First-principles data

AlGa₂P₂Sb (space group P3m1) was studied in DFT-PBEsol (remark: without LO-TO splitting), where its highest-frequency Γ mode without LO–TO splitting equals 418 cm-1. CdLi₂Pb (space group Fm3̄m) was studied in DFT (LDA) (remark: without LO-TO splitting), where its highest-frequency Γ mode without LO–TO splitting equals 320 cm-1.